- TiV2O7 (space group #148): r²SCAN+U V/N 17 Å³ per atom
- Hf2HS (space group #129): r²SCAN+rVV10 V/N 15 Å³ per atom